Calculated properties

compound, symmetry, functional, C_abs/V of a small sphere in water (400–700 nm) [μm²/μm³], C_abs/V of a small sphere in water (700–1350 nm) [μm²/μm³]
Sc4Pd2InGa, R-3m, DFT-r2SCAN, 18, 12
Ca2Cu5Zn5, No. 47, DFT-r2SCAN, 30, 2.3
HfTeS, No. 156, r²SCAN+rVV10, 19, 1.5
Sr2Ir5Ga4, No. 69, DFT-r2SCAN, 22, 5.1